DFT results

Measurements on LaAl2 (Fd-3m) find a density of 4.74 g/cm³ (X-ray density). We ran r2SCAN on LaAl2 (lanthanum dialuminide) [P6/mmm] and found that its density is 4.16 g cm⁻³, its energy above the convex hull of competing phases is 26 meV atom⁻¹, its cohesive energy E_c is 4.22 eV/atom and its density of states at the Fermi energy is 0.52 per eV per atom.
We ran r2SCAN on Y3RhGa3 [Cmcm] and found that its density is 6.38 g cm⁻³, its energy above the convex hull of competing phases is 83 meV atom⁻¹, its cohesive energy E_c is 4.52 eV/atom and its density of states at the Fermi energy is 0.52 per eV per atom.
We ran r²SCAN+U on Bi2MgMnO6 [R3] and found that its density is 8.24 g cm⁻³ and its energy above the convex hull of competing phases is 11 meV atom⁻¹.
When Zr30(CN2)N34 [Cm] (no spin) is calculated with r2SCAN, the density is 6.33 g cm⁻³, the cohesive energy E_c is 6.97 eV/atom and the density of states at the Fermi energy is 0.238 per eV per atom.
We ran r²SCAN+rVV10 on LiIn2PSe2 [I-4m2] and found that its density is 4.59 g cm⁻³, its energy above the convex hull of competing phases is 3 meV atom⁻¹ and its cohesive energy E_c is 3.44 eV/atom.
We ran r2SCAN on Y3Zr2N4 [P-3m1] and found that its density is 6.13 g cm⁻³, its energy above the convex hull of competing phases is 45 meV atom⁻¹, its cohesive energy E_c is 6.49 eV/atom and its density of states at the Fermi energy is 0.22 per eV per atom.
When Sc2RuIn [P4/mmm] is calculated with r2SCAN, the density is 6.57 g cm⁻³, the energy above the convex hull of competing phases is -30 meV atom⁻¹, the cohesive energy E_c is 4.84 eV/atom and the density of states at the Fermi energy is 0.31 per eV per atom.
We ran r²SCAN+rVV10 on Gd3AsS2 [P-3m1] and found that its density is 7.42 g cm⁻³, its energy above the convex hull of competing phases is 7 meV atom⁻¹, its cohesive energy E_c is 5.82 eV/atom and its density of states at the Fermi energy is 0.37 per eV per atom.